Calculated properties

[r²SCAN-D4/SMD//B3LYP-D4 with 12 explicit outer waters] [YF5(H2O)]²⁻(aq) + F⁻(aq) ⇌ [YF6]³⁻(aq) + H2O (remark: the same calculation in ωB97M-V/SMD missed its lab check; the method's mean absolute error on like measurements is 1.9 log units): log10 of the complex formation constant at 25 °C = 0.7
[HSE06 on r²SCAN geometries] a-In–Ga–Zn–O with cation ratio In:Ga:Zn = 10:1:1, H atom (neighbours In at 1.80 Å (which has 4 O); nearest O at 2.53 and 2.65 Å) at interstitial H (charge -1; as H on metal; nearest metals In at 1.8 Å, In at 2.7 Å, In at 2.7 Å, In at 3.1 Å and In at 3.1 Å) (remark: such values missed their lab check, which had only other elements; a learned potential made the glass; usually not the lowest form at this charge): ²H quadrupolar coupling constant (C_Q) = 0.049 MHz, electric field gradient asymmetry parameter = 0.05
[a collision-limit estimate on PBE0-D3(BJ)] the gas-phase reaction Si(nPr)4 → Si(nPr)3 + nPr (remark: not checked against measurements): log₁₀ of the upper-bound high-pressure-limit rate coefficient in s⁻¹ at 200 °C = -17.8, log₁₀ of the upper-bound high-pressure-limit rate coefficient in s⁻¹ at 300 °C = -10.9, log₁₀ of the upper-bound high-pressure-limit rate coefficient in s⁻¹ at 400 °C = -6.1
[ωB97M-V/SMD//B3LYP-D4 with 12 explicit outer waters plus a DLPNO-CCSD(T) correction found without them] [VO2(OH)2]⁻ + C4H6O6 = [VO2(C4H4O6)(H2O)]⁻ + H2O (aqueous), ligand, in any protonation state: L-tartrate (remark: not checked against measurements, and ωB97M-V/SMD's mean absolute error on binding constants is 1.8 log units; a large T1 diagnostic): log_10 K (25 °C) = 7.4
[PBEsol on r²SCAN geometries] an extra Al atom in amorphous MgSiO3, charge +3, Fermi level at mid-gap, mean over cells' lowest sites (remark: not checked against measurements; a learned potential made the glass): formation energy in the Al-rich limit (bulk Al reference) = -2.41 eV, incorporation energy relative to an isolated Al atom = -6.22 eV
[r²SCAN+rVV10] Hf0.5Zr0.5O2:Gd (Pca2₁, 6.25% cation-site substitution, 1.56% of O sites vacant for charge balance), +3% biaxially strained (111) film, disorder represented by a single Hf15Zr15Gd2O63 SQS, concerted polarization flip along the tetragonal pathway: mean anion displacement relative to the cations = 0.430 Å, average dynamical charge per anion along the switching path = -1.93 e
[r²SCAN+rVV10] clean GaAs(110), surface As atom (bonded to 3 Ga, and to Mo of the adsorbate; 0.3 Å below the adsorbate-free surface's top heavy atom) beside intact adsorbed MoO2Cl2, coverage 0.74 × 10¹⁴ cm⁻²: shortest As–Ga bond = 2.45 Å, largest bonded As–Ga distance = 2.47 Å, As–Mo bond length to the adsorbate = 2.74 Å
[r²SCAN+rVV10] wurtzite ZnO doped with 4.17% Mg on the cation sites, zero external stress, random alloy modelled by one Zn46Mg2O48 SQS, no domain walls (remark: not checked against measurements): piezoelectric stress constant e33 = 1.34 C/m2, piezoelectric stress constant e31 = -0.67 C/m2, piezoelectric stress constant e15 = -0.52 C/m2, piezoelectric stress constant e31,f of a clamped thin film = -1.38 C/m2